First-principles data

| Compound | Symmetry | System | Method | Remark | Result |
|---|---|---|---|---|---|
| Ru(0001)-p(2×2)-O (θ = 1/4, hcp sites) | - | C atom (bonded to 3 H and Si; C-Si 1.87 Å; one of 3 alike) of intact adsorbed SiMe4, coverage 0.99 per nm² | PBEsol ΔSCF on r2SCAN+rVV10 geometries | not checked against measurements; the hole is probably overscreened in this small cell | core-level C 1s binding-energy shift (relative to C bonded to 3 H and Si in gaseous SiMe4, after adding the adsorbate-free surface's work function) -0.70 eV |
| O4 Si1 Zr1 | I41/amd | Vac_O-H_i complex, in its lowest form at each charge | hybrid DFT (HSE06) | the supercell may bias an open shell's anisotropy; not checked against measurements | minimum principal component of the elastic dipole tensor, charge state -2, Fermi level at the valence band maximum (positive for expansion) -1.2 eV; middle of the three eigenvalues of the elastic dipole P, charge state q = -2, Fermi level pinned at the VBM, P > 0 for expansion 5.2 eV; largest elastic dipole eigenvalue at charge -2, Fermi energy at the valence-band maximum (positive if the lattice expands) 11.5 eV |
| Si | Fd-3m | primary Si recoil, bonded to 4 Si, 144-atom cell at 0 K, kicked along [1 -0.62 0.12], 43° from pointing at a bonded neighbour, on a line that passes 1.0 Å from the Si atom 3.7 Å ahead, one trajectory after a recoil of 17.2 eV | r2SCAN molecular dynamics | - | PE at 4.17 fs, referenced to the perfect lattice 1.27 eV; PE at 5.25 fs, referenced to the perfect lattice 1.92 eV; PE at 7.48 fs, referenced to the perfect lattice 3.38 eV; PE at 11.07 fs, referenced to the perfect lattice 4.94 eV; PE at 16.28 fs, referenced to the perfect lattice 4.99 eV; PE at 24.68 fs, referenced to the perfect lattice 7.30 eV |
| molybdenite (MoS2) | P63/mmc | Ti_Mo | r2SCAN+rVV10 with HSE06 band edges | such peaks were too low in GaN; this method missed its lab check on levels | luminescence band maximum for radiative capture of a hole by the defect with charge -2 0.87 eV |
| amorphous In-Ga-Zn oxide (In:Ga:Zn = 1:3:2) | - | O atom (bonded to 2 In, 1 Ga and 1 Zn; 3.15 Å from the defect) at interstitial H (charge -1; as a hydroxyl; nearest metals Zn at 2.5 Å, In at 2.7 Å, Ga at 2.8 Å, In at 2.8 Å and In at 3.0 Å) | LAK on r2SCAN geometries | such values missed their lab check; a learned potential made the glass; metals trap two of the electrons, and in HSE06 such forms are almost never as stable as charge +1; includes a lasting rearrangement of the glass | C_Q (e²qQ/h) of ¹⁷O 3.49 MHz |
| adlayer of WCp on W(110) | - | 1.78 nm² cell | RPBE//rev-vdW-DF2 | not checked against measurements; lies above a mixture of thinner and denser layers in rev-vdW-DF2 | average formation energy per adsorbate at a coverage of 1.1 nm⁻², relative to bulk W and gas-phase CH4 and H2 5.92 eV |
| clean Cu(111) | - | full inhibitor layer of acetone (bound by acetone → C3H5O* + ½ H2), 1.48 nm² cell, 4.7 molecules per nm² | RPBE//r2SCAN+rVV10 | r2SCAN+rVV10 missed its lab check on layers' densities and losses; the full layer is unfavourable at 200 °C and 100 Pa | mean ΔE_rxn per molecule 1.31 eV; reaction energy for re-adsorption of the most weakly bound molecule 1.56 eV |
| hydrogen-passivated silicon (001) surface with 2×1 periodicity | - | reaction Cl(g) + H* → HCl(g) (abstraction by a radical) at a surface Ge atom next to Ge, 2.36 nm² cell | HSE06-D3(BJ)//r2SCAN+rVV10 | r2SCAN+rVV10 missed its lab check on barriers; no saddle was found | overall kinetic barrier for reaction and desorption (largest cumulative climb between any state and a later one) 0.26 eV |
| surface reaction PH2_ads → PH_ads + H_ads on single-crystal Ir(111) | - | - | rev-vdW-DF2 | this method missed its lab check | Ea from the adsorbed reactant 0.25 eV |
| Os | P63/mmc | free-standing 0.64 nm diameter [0001] nanowire, 10 atoms per repeat | DFT (r2SCAN) | - | N_broken/N_bulk for bonds no longer than 3.21 Å in the ideal cut 40 %; share of atoms with fewer nearest neighbours than in the bulk (ideal cut) 100 % |
| reaction H2* + F* → HF* + H* on Mo(110) precovered with 8.0 O per nm² | - | 1.12 nm² cell | optB88-vdW//rev-vdW-DF2 | the same calculation in rev-vdW-DF2 missed its lab check on clean surfaces' barriers | ETS − EIS, with the reactants adsorbed separately as the initial state 0.99 eV; reverse activation barrier from the separately adsorbed products 0.53 eV |
| (32-52) twin boundary in WC-type TaN | - | - | DFT (r2SCAN) | - | shortest N-N distance 2.65 Å; minimum N-Ta distance 2.01 Å; shortest Ta-Ta distance 2.83 Å |
| CH2 adsorbed on Rh(111) precovered with 6.0 CH3 per nm² | - | 1.01 nm² cell | RPBE//rev-vdW-DF2 | the same calculation in rev-vdW-DF2 missed its lab check on clean surfaces; the search may have missed a lower arrangement of the layer | formation energy with CH4(g) and H2(g) as reference states 1.38 eV; adsorption energy difference from the bare surface (positive if weaker) 0.19 eV |
| elementary step CCHCCHC* + * → CCHC* + CHC* on Ni(111) | - | - | optB88-vdW//rev-vdW-DF2 | not checked against measurements | ΔE_rxn (species adsorbed separately) 0.52 eV |
| Tl at the Σ9 (221)[1-10] symmetric tilt grain boundary in fcc Au | - | one solute atom per 0.77 nm² | RPBE | only its sign in r2SCAN was checked against measurements | Rice-Wang embrittlement energy per solute atom, signed negative for embrittlers and positive for cohesion enhancers, solute not redistributed after cleavage -0.69 eV |
| monoclinic ZrO2 | P21/c | Te on O's site, on the O site with 3 Zr neighbours at a mean 2.09 Å, net spin 0 μB at charge +2 and 1 μB at charge +1, in a metastable form at charge +1 | HSE06 + one-dimensional multiphonon theory | it has rearranged away from the named sites; one charge is never the lowest (negative U); from an extrapolated curve; near or past the s-wave limit, so it only shows fast capture; depends on where the coupling is taken; such values missed their lab check badly, and real capture can be far faster | electron capture cross section by direct multiphonon emission at 300 K for the defect in charge state +2 1.5e-13 cm²; electron capture cross section by direct multiphonon emission at 150 K for the defect in charge state +2 2.3e-13 cm²; electron capture cross section by direct multiphonon emission at 450 K for the defect in charge state +2 1.2e-13 cm²; Cn (300 K, direct multiphonon capture, defect charge q = +2 before capture) 1e-06 cm³/s; apparent activation energy for thermally activated electron capture, from σn(T) near 300 K, capture at charge +2 -0.01 eV |
| the gas-phase dissociative electron attachment e⁻ + TaCl3(OH) → TaCl3 + OH⁻ | - | - | B2GP-PLYP-D3(BJ)//ωB97X-D3(BJ) | not checked against measurements; a ground state's spin is unsure | 0 K thermochemical threshold energy 3.18 eV |
| K | Cmcm | axes a < b < c | PBEsol + Boltzmann transport with electron-phonon scattering | in the main functional it relaxed into a higher symmetry | a-axis phonon-limited resistivity at 295 K 5.27 uOhm cm; b-axis phonon-limited resistivity at 295 K 5.27 uOhm cm; ρph along the c axis at 295 K 5.30 uOhm cm; 295 K lattice-scattering resistivity ρph (harmonic mean over the three principal axes) 5.28 uOhm cm; λ_mfp at 295 K, from ρλ/ρe-ph 41.3 nm |
| amorphous SiO2 at 4.1 OH per nm² with surface O-WF5* formed via O-H* + WF6 → O-WF5* + HF | - | reaction WF5* + H2 → WHF4* + HF, 1.45 nm² cell, gas at 10 Pa | transition-state theory on optB88-vdW//r2SCAN+rVV10 | not checked against measurements; one patch of a glass that a learned potential made; the reference surface relaxed to a lower form; the slab has a lower form | Arrhenius activation energy for reaction from the adsorbed state (250 °C) 1.74 eV; log10 of the forward rate constant from the adsorbed state (s⁻¹) at 250 °C -6.9; base-10 logarithm of the reverse rate coefficient in s⁻¹ at 250 °C 10.2; log10 of the reaction probability per impingement at T = 250 °C -19.7 |
| gas-phase DEA reaction HfF3Cl + e⁻ → HfF3⁻ + Cl | - | - | PBE0-D3(BJ)//ωB97X-D3(BJ) | not checked against measurements | 0 K thermochemical threshold energy 4.11 eV |
| isolated neutral Li–Cr diatomic system | - | lowest electronic state found, relative to the separate atoms | scalar-relativistic MP2 | not checked against measurements; less sure, as one determinant describes the pair poorly | pair potential V(r) at r = 1.4 Å 4.391 eV; pair potential V(r) at r = 1.5 Å 3.138 eV; pair potential V(r) at r = 1.6 Å 2.202 eV; pair potential V(r) at r = 1.8 Å 0.924 eV; pair potential V(r) at r = 2 Å 0.158 eV; pair potential V(r) at r = 2.2 Å -0.276 eV |
| AlN (wurtzite), Mg content 16.7% and Ta content 8.33% of cation sites | - | (0001) film at -1% biaxial strain, one quasi-random Al36Mg8Ta4N48 cell | DFT (PBEsol) | the same calculation in r2SCAN+rVV10 missed its lab check | k_t² 8.9 % |
| rutile TiO2 | P42/mnm | F on O's site | DFT (r2SCAN) | - | unpaired-electron count n_unp at a net charge of +1 0.0; unpaired-electron count n_unp at a net charge of 0 1 |
| initially clean (100) surface of TiN after 8.4 N per nm² have each been replaced by 2 O | - | removal of one surface atom as Ti(g), 0.71 nm² cell | RPBE//r2SCAN+rVV10 | not checked against measurements; a rebuilt layer, which a real surface needn't reach; an upper bound | energy required for removal at the least strongly held site found, any ligands being taken from the surface 7.30 eV |
| a-Ga2O3 | - | Ga atom (bonded to 4 O; 3.45 Å from the defect) at an O vacancy holding one H (charge -1; as H on metal; the missing O was bonded to 3 Ga; nearest metals Ga at 1.5 Å, Ga at 1.7 Å, Ga at 2.2 Å, Ga at 2.9 Å and Ga at 3.4 Å) | HSE06 on r2SCAN geometries | such values missed their lab check; a learned potential made the glass; metals trap two of the electrons, and in HSE06 such forms are almost never as stable as charge +1; includes a lasting rearrangement of the glass | ⁷¹Ga quadrupole coupling C_Q (eQV_zz/h) -23.6 MHz |
| F⁻-promoted Si–O bond hydrolysis of the SiO2 cluster model Si(OH)3-OSi(OH)3 in water | - | 3 further explicit waters, etchant at 1 mol/L, associative path | PBE0-D3(BJ)/SMD//B3LYP-D4 | this method missed its lab check | largest free energy barrier at 25 °C measured from the reactants or any preceding minimum 72.0 kJ mol⁻¹; log10 k (Eyring, per bond, k in s⁻¹, 25 °C, 1 M etchant) 0.2 |
| a-In2O3 | - | O atom (bonded to 3 In; 3.64 Å from the defect) at an O vacancy holding two H (charge 0; as two H on metals; the missing O was bonded to 4 In; nearest metals In at 2.0 Å, In at 2.1 Å, In at 2.9 Å, In at 3.2 Å and In at 3.6 Å) | DFT (r2SCAN) | such values missed their lab check; a learned potential made the glass; the structure isn't a minimum in HSE06 | C_Q (e²qQ/h) of ¹⁷O 5.19 MHz; EFG tensor asymmetry 0.88 |
| individual Cs atom on a free-standing 1H-MoS2 membrane with a single-atom Mo vacancy | - | at the transition state for passing through | r2SCAN+rVV10 | - | d⊥ from the sheet mid-plane 0.00 Å; net atomic charge of Cs from Bader analysis 0.64 e; Hirshfeld spin population of Cs, N↑ − N↓ 0.04 μB; spin moment of the whole cell (N↑ − N↓) 1 μB; minimum Cs–S distance 2.92 Å; minimum Cs–Mo distance 3.26 Å |
| amorphous In-Ga oxide (In:Ga = 1:1) | - | In atom (bonded to 6 O; 2.74 Å from the defect) at an O vacancy (charge +2; the missing O was bonded to 3 In and 1 Ga; nearest metals Ga at 2.0 Å, In at 2.3 Å, In at 2.5 Å, In at 2.7 Å and In at 3.3 Å) | HSE06 on r2SCAN geometries | such values missed their lab check, which had only other elements; a learned potential made the glass; the sign means little, as η is near 1 | ¹¹⁵In quadrupole coupling C_Q (eQV_zz/h) -165 MHz |
| Σ7 (321)[-111] symmetric tilt grain boundary in L12 Al3Sc | - | - | DFT (r2SCAN) | not checked against measurements | grain-boundary energy γGB 1.118 J m-2; Vxs/A 0.48 Å |
| bare RuAl(110) | - | surface Ru atom (bonded to 6 Al and 4 Ru, and to Cl of the adsorbate; 0.1 Å above the adsorbate-free surface's top heavy atom) beside intact adsorbed SiMe3Cl, coverage 1.00 per nm² | PBEsol ΔSCF on r2SCAN+rVV10 geometries | its lab check passed, but had no case like this; its calibration, in a metal, may not carry over; at best metastable, as a reacted form is lower | binding energy Eb of the ruthenium 3d5/2 level with respect to the Fermi energy after calibration to one experimental line 278.74 eV |
| reaction [Ce(OH)(H2O)7]²⁺ ⇌ [Ce(OH)2(H2O)5]⁺ + H2O + H⁺ in aqueous solution | - | - | r2SCAN-D4/SMD//B3LYP-D4 with no outer waters and a literature proton hydration energy | the same calculation in ωB97M-V/SMD missed its lab check; the method's mean absolute error on like measurements is 4.0 log units; Ce's f orbital was held fixed, which can move it by several kJ/mol | acid ionization constant (pK_a) at 25 °C 9.7 |